At the r2SCAN+SOC level, Hf3Ga2 in P4/mbm (+1% biaxial strain in the (001) plane) shows a V/N of 19 Å³ per atom.

At the N12 level, lutetium niobate in I4₁/amd, #141 shows a V/N of 14 Å³ per atom.